First-principles data

Within DFT-r2SCAN, LiGaSeS in Cc is found to have a band centre from the valence band top (filled shells, S 3p) of -2.11 eV.